Simulation summary

- w-aluminium nitride, magnesium at the aluminum position adjacent to hafnium at the aluminum position, charge +1, spin 1/2, about Cs symmetry, nucleus: Al with 4 N at 1.87 to 1.91 Å, 1.91 Å from the atom with the most spin, mean of 2 alike: DD-PBE0 on HSE06 geometries quadrupole coupling constant C_Q(²⁷Al) 5.95 MHz, spin density integrated over the atom's Voronoi cell -0.004 electrons